Simulation summary

Crystal	Space group	Case	Method	Remark	Result
SiC	F-43m	N on Si's site at the C core of the 90° Shockley partial, Burgers vector 1/6⟨112⟩, line along ⟨110⟩, glide plane (111), core structure: glide set, with the double-period reconstruction, one defect per 12.3 Å of line	HSE06 on r2SCAN geometries	not checked against measurements	most stable charge state at the dislocation core with the Fermi level at mid-gap 1 e; equilibrium charge state q in the bulk for EF = E_VBM + Eg/2 1 e; core-site defect level (+1/0) above bulk Ev 1.53 eV; core-site defect level (0/-1) above bulk Ev 1.94 eV; bulk defect level (+1/0) above Ev 1.86 eV; bulk defect level (0/-1) above Ev 2.19 eV
an extra Ti atom in amorphous HfSiO4	-	Fermi level at mid-gap	DD-PBE0 on r2SCAN geometries	not checked against measurements; a learned potential made the glass	q of the most stable charge state 3 e
Si	Fd-3m	Hf dopant on the Si lattice site at the Shockley partial with 90° between its line and Burgers vector, Burgers vector 1/6⟨112⟩, line along ⟨110⟩, glide plane (111), core structure: glide set, with the single-period reconstruction, one defect per 15.4 Å of line	HSE06 on r2SCAN geometries	not checked against measurements	most stable charge state at the dislocation core with the Fermi level at mid-gap 0.00 e; equilibrium charge state q in the bulk for EF = E_VBM + Eg/2 0.00 e; core-site defect level (0/-1) above bulk Ev 0.75 eV; core-site defect level (-1/-2) above bulk Ev 0.85 eV
an extra Sc atom in organosilicate glass (SiCOH) with one methyl group to each Si	-	Fermi level at mid-gap	DD-PBE0 on r2SCAN geometries	not checked against measurements; the glass is a bond-switching model; a higher charge may be more stable	q of the most stable charge state 1 e